Simulation summary

Bi2BrI5 (Cm) by r2SCAN+D4 (remark: doubtful) -> hole mass (harmonic mean over directions) 1.188 m_e
Bi8O8TeSe3 (C2/m) by r2SCAN+D4 (remark: doubtful) -> hole mass (harmonic mean over directions) 0.458 m_e
InGaC3N6 (R3c) by r²SCAN -> hole mass (harmonic mean over directions) 1.926 m_e
SnGeSeTe (R3m) by AM05 (remark: doubtful: the gap is so narrow that the bands may be inverted) -> hole mass (harmonic mean over directions) 0.205 m_e
SrPbHfTiO6 (Pmm2) by r²SCAN -> hole mass (harmonic mean over directions) 0.557 m_e
Zr2PbSiO8 (I-4m2) by PBEsol (remark: doubtful) -> hole mass (harmonic mean over directions) 1.500 m_e
W3MoSe4Te2S2 (Pm) by PBEsol -> hole mass (harmonic mean over directions) 0.855 m_e
ZnSiCS (R3m) by PBE+D3(BJ) -> hole mass (harmonic mean over directions) 0.494 m_e
SnGe3Si4C8 (R3m) by PBEsol+D3 -> hole mass (harmonic mean over directions) 0.451 m_e
In3GaAlPAs4 (Cm) by r²SCAN -> hole mass (harmonic mean over directions) 0.127 m_e, energy of mixing from Ga4AlPAs4 and In4AlPAs4 in the Imm2 structure 6.559 meV/atom
CdMnS2 (Pmn2_1) by PBEsol -> hole mass (harmonic mean over directions) 0.241 m_e, largest spin moment on one atom 4.247 μB
BaPb2Zn3O6 (C2) by PBE (remark: doubtful) -> hole mass (harmonic mean over directions) 3.047 m_e
SbPO4 (P21/m), sheet, 1 layer by PBE+D3(BJ) (remark: doubtful) -> hole mass (harmonic mean over directions) 1.173 m_e
PbMg2S3O12 (P6_3/m) by r²SCAN -> hole mass (harmonic mean over directions) 2.539 m_e
WTeS (Cm) by rev-vdW-DF2 -> hole mass (harmonic mean over directions) 1.113 m_e, energy of mixing from WS2 and WTe2 in the R3m structure 23.54 meV/atom
BaAl2B2O7 (R32) by PBEsol (remark: doubtful) -> hole mass (harmonic mean over directions) 5.060 m_e